{"compound": "ordered Cd0.5Zn0.5Se", "space_group": "I-42d, tetragonal", "method": "r2SCAN+rVV10", "average phonon frequency of the Cd atoms [cm⁻¹]": 101, "average phonon frequency of the Zn atoms [cm⁻¹]": 145, "average phonon frequency of the Se atoms [cm⁻¹]": 156}
{"compound": "CdTl2GeTe4", "space_group": "I-42m, tetragonal", "method": "HSE06 + spin-orbit coupling", "intrinsic carrier concentration at room temperature [cm⁻³]": 1.4e+14, "intrinsic carrier concentration at 600 K [cm⁻³]": 1.4e+17, "intrinsic carrier concentration at 900 K [cm⁻³]": 2e+18}
{"compound": "ordered AgIn0.5Ga0.5O2", "space_group": "P-3m1, trigonal", "system": "calculated at 300 K", "method": "r2SCAN", "lattice thermal conductivity [W/(m K)]": 13, "isotopically pure lattice thermal conductivity [W/(m K)]": 13, "phonon thermal conductivity for a grain size of 100 nm [W/(m K)]": 8.2, "lattice thermal diffusivity (D_lat) [mm²/s]": 5.2, "ρc_v [MJ/(m³ K)]": 2.53, "heat-capacity-weighted phonon–phonon linewidth in per cent of frequency": 2.4}
{"compound": "HfCu2Ca2S5", "space_group": "C2/m, monoclinic", "method": "r2SCAN", "cohesion energy calculated with SO coupling [eV/atom]": 4.85}
{"compound": "ZnBa2B6O12", "space_group": "P-1, triclinic", "system": "p-type transport", "method": "HSE06 + spin-orbit coupling", "600 K Seebeck coefficient when doped to 1e+18 carriers per cubic centimeter [μV K⁻¹]": 694, "600 K Seebeck coefficient when doped to 1e+19 carriers per cubic centimeter [μV K⁻¹]": 495, "600 K Seebeck coefficient when doped to 1e+20 carriers per cubic centimeter [μV K⁻¹]": 296, "600 K Seebeck coefficient when doped to 1e+21 carriers per cubic centimeter [μV K⁻¹]": 87}
{"compound": "ScAuSrSe3", "space_group": "P2_1/m, monoclinic", "system": "p-type transport", "method": "HSE06 + spin-orbit coupling", "600 K Seebeck coefficient when doped to 1e+18 carriers per cubic centimeter [μV K⁻¹]": 430, "600 K Seebeck coefficient when doped to 1e+19 carriers per cubic centimeter [μV K⁻¹]": 344, "600 K Seebeck coefficient when doped to 1e+20 carriers per cubic centimeter [μV K⁻¹]": 164, "600 K Seebeck coefficient when doped to 1e+21 carriers per cubic centimeter [μV K⁻¹]": 22}
{"compound": "ZnIn2TeSe3", "space_group": "P1", "system": "at 600 K", "method": "r2SCAN+rVV10", "median free path of the heat carriers [nm]": 36, "median heat-carrier speed [km s⁻¹]": 1.8, "median relaxation time of heat-carrying phonons [ps]": 17}
{"compound": "MnO2", "space_group": "P42/m", "method": "r2SCAN+U", "high-frequency edge of the phonon DOS [cm⁻¹]": 800, "arithmetic mean of the phonon frequencies [cm⁻¹]": 448, "Debye temperature from the mean phonon frequency [K]": 859, "max. phononic bandgap width [cm⁻¹]": 23, "zero-point vibrational energy (ZPVE) [meV per atom]": 83.3, "mass-specific isochoric heat capacity at 298 K [J g⁻¹ K⁻¹]": 0.584}